Task: estimate the r2SCAN molecular dynamics result for the recoil ejection of SiH from the surface of H:Si0.5Ge0.5(100)-2×1 with one terminal H on each of the two atoms of every dimer (kick along the outward normal to the group SiH as a whole, which has 2 Si-Ge and 1 Si-Si bonds to the surface and whose Si lies 1.50 Å below the highest atom, 1.22 nm² cell at 0 K) (remark: not checked against measurements).
Answer: kinetic energy left in the outward centre-of-mass motion of SiH once free of the surface, estimated for a recoil of 8.925 eV 0.27 eV, kinetic energy left in the outward centre-of-mass motion of SiH once free of the surface, estimated for a recoil of 9.195 eV 0.95 eV and kinetic energy left in the outward centre-of-mass motion of SiH once free of the surface, estimated for a recoil of 9.761 eV 1.66 eV